Computed values

WO(P2O7) [C2/m], CB electrons
functional: HSE06 with spin–orbit coupling
Seebeck coefficient at 300 K (doping 1e+18 per cm³): -650 μV/K
Seebeck coefficient at 300 K (doping 1e+19 per cm³): -453 μV/K
Seebeck coefficient at 300 K (doping 1e+20 per cm³): -262 μV/K
Seebeck coefficient at 300 K (doping 1e+21 per cm³): -104 μV/K